rock salt Zn0.67Mg0.33O with Y on 12.5% of the cation sites and compensating vacancies on 6.25% of the cation sites, stress-free, one quasi-random Zn23Mg16Y6O48 cell by r²SCAN+rVV10 → Zn effective coordination number 5.5, mean Zn bond length 2.119 Å, Mg effective coordination number 5.8, mean Mg bond length 2.115 Å, Y effective coordination number 5.5, mean Y bond length 2.209 Å
rocksalt-structured ZnO with substitutional Sc (8.33% of cation sites) and charge-compensating cation vacancies (4.17% of cation sites), stress-free, Zn42Sc4O48 SQS supercell, one configuration by r²SCAN+rVV10 → Zn effective coordination number 5.9, mean Zn bond length 2.125 Å, Sc effective coordination number 5.8, mean Sc bond length 2.104 Å, O effective coordination number 5.7, mean O bond length 2.124 Å